DFT results

compound & space group & case & theory & remark & result \\
\hline
rhombohedral PtSTe & R3m, No. 160 & - & r2SCAN+rVV10 & - & volume 21.9 Å³ per atom \\
cubic Al$_{4}$PN$_{3}$ & P$\bar{4}$3m, No. 215 & - & r2SCAN+SOC & - & shear modulus (Hill average) 96.35 GPa; Young's modulus (Hill average) 241.3 GPa; elastic constant C11 243.4 GPa; elastic constant C12 121.8 GPa; elastic constant C44 131.2 GPa; Poisson's ratio (Hill average) 0.252 \\
monoclinic Mo$_{4}$SSe$_{7}$ & Cm, No. 8 & +1.6% [010] uniaxial strain, lateral dimensions fixed & GFN1-xTB (tight binding) & doubtful: it relaxed to a cell whose proportions differ from the given one's by over 8% & theoretical smallest direct gap 1.013 eV \\
tetragonal CsKV$_{2}$F$_{8}$ & P4/nmm, No. 129 & - & PBE+U & - & net moment 0.00 μB per atom \\